beta-Ga2O3, Se_O center, oxygen site having 3 gallium neighbours, mean distance 1.91 Å, excess of spin-up over spin-down worth 0 μB at charge +4 and 1 μB at charge +3, charge +4 relaxed to a metastable form; HSE06 (remark: it has rearranged away from the named sites; one charge is never the lowest (negative U); an unsure charge correction; the carrier changes its orbital on the way; the host also self-traps holes; such barriers missed their lab check, and real ones can be far lower); Eb,p (classical, CC diagram, q = +3 before capture) 0.12 eV; Marcus barrier for hole capture in charge state +3 0.05 eV
baddeleyite-type HfO2, (Nb_Hf + Si_Hf) complex, N↑ − N↓ equivalent to 0 μB at q = +1 and 1 μB at q = 0; HSE06 (remark: such barriers missed their lab check, and real ones can be far lower); classical electron trapping barrier from configuration-coordinate potential energy curves, defect charge +1 before capture 0.16 eV; electron capture barrier from Marcus theory (initial charge state +1) 0.14 eV
rutile SnO2 (P42/mnm), Ni on Sn's site, net spin 0 μB at charge 0 and 1 μB at charge -1, in a metastable form at charge -1; HISS (remark: a lower electronic state was found; from an extrapolated curve; such barriers missed their lab check, and real ones can be far lower); classical electron trapping barrier from configuration-coordinate potential energy curves, defect charge 0 before capture 0.50 eV
α-quartz SiO2 (P3221), P on Si's site next to a vacancy of Si, net spin 1 μB at charge -2 and 0 μB at charge -3, in a metastable form at charge -3; DD-r2SCAN (remark: one charge is never the lowest (negative U); an unsure charge correction; one vibration describes it poorly; such barriers missed their lab check, and real ones can be far lower); classical electron trapping barrier from configuration-coordinate potential energy curves, defect charge -2 before capture 0.39 eV; electron capture barrier from Marcus theory (initial charge state -2) 0.40 eV
3C-SiC, Cl_C center, N↑ − N↓ equivalent to 1 μB at q = +2 and 0 μB at q = +1; r2SCAN (remark: such barriers missed their lab check, and real ones can be far lower); classical electron trapping barrier from configuration-coordinate potential energy curves, defect charge +2 before capture 0.21 eV; electron capture barrier from Marcus theory (initial charge state +2) 0.19 eV
wurtzite AlN (P6_3mc), O_i center, M_tot = 1 μ_B at q = -1, M_tot = 0 μ_B at q = -2, metastable state at q = -1; r2SCAN (remark: one charge is never the lowest (negative U); such barriers missed their lab check, and real ones can be far lower); classical electron trapping barrier from configuration-coordinate potential energy curves, defect charge -1 before capture 0.35 eV; electron capture barrier from Marcus theory (initial charge state -1) 0.81 eV; Marcus barrier for hole capture in charge state -2 0.16 eV
cubic Sc2O3 (Ia-3), N_O center, N↑ − N↓ equivalent to 2 μB at q = +3 and 1 μB at q = +2; DD-r2SCAN (remark: one charge is never the lowest (negative U); from an extrapolated curve; such barriers missed their lab check, and real ones can be far lower); Eb,p (classical, CC diagram, q = +2 before capture) 0.01 eV
c-In2O3, Rh_In center, at the In site with 6 O neighbors (average distance 2.18 Å), spin moment 2 μB in the +2 charge state and 1 μB in the +1 charge state; HSE06 (remark: the carrier changes its orbital on the way; from an extrapolated curve; such barriers missed their lab check, and real ones can be far lower); classical electron trapping barrier from configuration-coordinate potential energy curves, defect charge +2 before capture 0.45 eV
alpha-GaN, (Li_Ga + Sc_Ga) complex, N↑ − N↓ equivalent to 1 μB at q = -1 and 0 μB at q = -2; HSE06 (remark: such barriers missed their lab check, and real ones can be far lower); classical electron trapping barrier from configuration-coordinate potential energy curves, defect charge -1 before capture 0.52 eV; electron capture barrier from Marcus theory (initial charge state -1) 0.76 eV; Marcus barrier for hole capture in charge state -2 0.08 eV
corundum (Al2O3), Zr_Al center, N↑ − N↓ equivalent to 0 μB at q = +1 and 1 μB at q = 0; r2SCAN (remark: such barriers missed their lab check, and real ones can be far lower); classical electron trapping barrier from configuration-coordinate potential energy curves, defect charge +1 before capture 0.11 eV; electron capture barrier from Marcus theory (initial charge state +1) 0.08 eV
anatase TiO2 (I4_1/amd), Cr_Ti center, N↑ − N↓ equivalent to 2 μB at q = 0 and 3 μB at q = -1; DD-r2SCAN (remark: the carrier changes its orbital on the way; such barriers missed their lab check, and real ones can be far lower); classical electron trapping barrier from configuration-coordinate potential energy curves, defect charge 0 before capture 0.19 eV; electron capture barrier from Marcus theory (initial charge state 0) 0.24 eV
h-BN, N_B center, N↑ − N↓ equivalent to 0 μB at q = 0 and 1 μB at q = -1; HISS (remark: a lower electronic state was found; the same atoms are lower as another defect; one vibration describes it poorly; such barriers missed their lab check, and real ones can be far lower); classical electron trapping barrier from configuration-coordinate potential energy curves, defect charge 0 before capture 0.65 eV
B1 MgO, vanadium replacing magnesium, N↑ − N↓ equivalent to 1 μB at q = +2 and 2 μB at q = +1; r2SCAN (remark: the carrier changes its orbital on the way; from an extrapolated curve; such barriers missed their lab check, and real ones can be far lower); classical electron trapping barrier from configuration-coordinate potential energy curves, defect charge +2 before capture 2.32 eV; Eb,p (classical, CC diagram, q = +1 before capture) 0.01 eV
wurtzite ZnO, (Mg_Zn + V_O) complex, N↑ − N↓ equivalent to 0 μB at q = +2 and 1 μB at q = +1; HISS (remark: one charge is never the lowest (negative U); the pair isn't bound at some charges; from an extrapolated curve; such barriers missed their lab check, and real ones can be far lower); classical electron trapping barrier from configuration-coordinate potential energy curves, defect charge +2 before capture 0.04 eV; electron capture barrier from Marcus theory (initial charge state +2) 0.05 eV; Marcus barrier for hole capture in charge state +1 0.36 eV
HfZrO4 (Pc), vacancy of O next to a vacancy of Zr, on the O site with 1 Hf + 2 Zr neighbours at a mean 2.11 Å, net spin 0 μB at charge 0 and 1 μB at charge -1; r2SCAN (remark: one charge is never the lowest (negative U); the carrier changes its orbital on the way; from an extrapolated curve; such barriers missed their lab check, and real ones can be far lower); classical electron trapping barrier from configuration-coordinate potential energy curves, defect charge 0 before capture 0.01 eV; electron capture barrier from Marcus theory (initial charge state 0) 0.00 eV
Ge-I, (Ga_Ge + S_Ge) complex, N↑ − N↓ equivalent to 1 μB at q = 0 and 0 μB at q = -1; DD-r2SCAN (remark: it has rearranged away from the named sites; one vibration describes it poorly; such barriers missed their lab check, and real ones can be far lower); classical electron trapping barrier from configuration-coordinate potential energy curves, defect charge 0 before capture 0.08 eV
diamond cubic Si (Fd-3m), (Al_Si + C_i) complex, M_tot = 1 μ_B at q = 0, M_tot = 0 μ_B at q = -1, metastable state at q = -1; r2SCAN (remark: such barriers missed their lab check, and real ones can be far lower); classical electron trapping barrier from configuration-coordinate potential energy curves, defect charge 0 before capture 0.01 eV; electron capture barrier from Marcus theory (initial charge state 0) 0.01 eV; Marcus barrier for hole capture in charge state -1 1.18 eV
zincblende ZnSe, Cu_Zn center, N↑ − N↓ equivalent to 1 μB at q = 0 and 0 μB at q = -1; r2SCAN (remark: from an extrapolated curve; such barriers missed their lab check, and real ones can be far lower); Eb,p (classical, CC diagram, q = -1 before capture) 0.29 eV